* NaBGeO4 (I-4): DFT-HSE06 lattice parameter along the a axis 4.810 angstrom, unit-cell edge length c 6.931 angstrom, calculated density 3.530 g/cc, nearest-neighbor distance averaged over all atoms 1.627 angstrom, smallest interatomic separation 1.473 angstrom
* Ag4Al3 (#8), (010) surface plane, t_film = 5.9 Å: DFT-r2SCAN surface formation energy 1.01 J/m2
* Ti3InN2 (#194), neutral H interstitial defect, 48-atom simulation cell, with respect to the elemental phases: DFT (LDA) (remark: doubtful: it includes the strain energy of another functional's geometry) ΔE_f 0.05 eV
* Pt2Te (P63/mmc): DFT-HSE06 (remark: doubtful: it includes the strain energy of another functional's geometry) formation energy -0.31 eV per atom
* yttria (Y2O3), slab cut parallel to the (001) plane, ~13 Å thick, outermost Y replaced by Lu: HISS ionization potential (IP) 5.96 eV
* Ba2Pd6SiAs (#166): PET-MAD-S 1.6 (machine-learned potential) isotropic shear modulus μ (Hill approximation) 24.95 GPa, VRH-averaged elastic modulus E 68.94 GPa, C11 143.9 GPa, C12 76.48 GPa, C13 75.50 GPa, C33 130.5 GPa
* silicon carbide (SiC), P substitutional on Si in a sheet, doped with 2.78% phosphorus: DFT-r2SCAN CBM depth below vacuum 2.60 eV
* Hf4Co7Si6 (#229): DFT-PBEsol near-Fermi-level density of states (DOS, window half-width ≈ 0.4 eV) 0.501 states/eV per atom